Computed values

LaNiCuSi2, (100)-oriented film, thickness t ≈ 8 Å (ordered-cell indices), Zn substitution at the outermost Cu sites by r2SCAN meta-GGA → calculated Eg 0.00 eV
tetragonal LaCoGeN(100) slab [No. 129], slab thickness = 7.6 Å by r²SCAN+rVV10 → near-Fermi-level density of states (DOS, window half-width ≈ 0.2 eV) 0.370 states/eV per atom
tetragonal Cu3SbSe4 [No. 121], In_{Sb} defect, sublattice concentration 1/4 by HSE06 hybrid DFT → substitution energy -0.39 eV
rhombohedral Sr2CuSi [No. 160], neutral V_{Si} defect, vs. pure elements, 28 atoms/cell by OFR2 (remark: doubtful: it includes the strain energy of another functional's geometry) → E_form 1.92 eV
monoclinic MgY2Zn3Cd [No. 8] by PET-MAD-S 1.6 (machine-learned potential) → vt (polycrystal) 2.260 km s⁻¹, Debye temperature from elastic constants 272.5 K
rhombohedral MgCd2ZnS4 [No. 160], neutral V_{Cd} defect (site 1 of 2), vs. pure elements, 32 atoms/cell by OFR2 (remark: doubtful: it includes the strain energy of another functional's geometry) → E_form 4.15 eV
orthorhombic Zr2O [No. 58] by r2SCAN meta-GGA → near-Fermi-level density of states (DOS, window half-width ≈ 0.2 eV) 0.409 states/eV per atom
tetragonal Pd8Zn2P [No. 123], neutral V_{Zn} defect, 44-atom host supercell by r2SCAN meta-GGA → average outward relaxation of the first-neighbor shell around the defect -0.003 Å, maximum atomic displacement in the host lattice 0.018 Å
tetragonal Cs3RbS2 [No. 115] by HSE06 hybrid DFT → calculated largest gap near EF 2.773 eV, calculated occupied-unoccupied gap 2.773 eV
monoclinic Ti2WCo3Al2Ge [No. 6] by DFT (PBEsol) → volume 13.4 A^3/atom
ilmenite NiTiO3 [R-3], Sc substituting for Ni, 12.5% Sc by r2SCAN meta-GGA (remark: not the ground state) → cell parameter a 5.040 Å, c-axis length 13.83 Å, avg. dopant–NN distance (6 neighbors) 2.103 Å, relative change in mean atomic volume 1.401 %
trigonal ZrTaC2 [No. 156], Pb_{Ta} defect (site 2 of 3), sublattice concentration 1/9 by r2SCAN meta-GGA → substitution energy 7.81 eV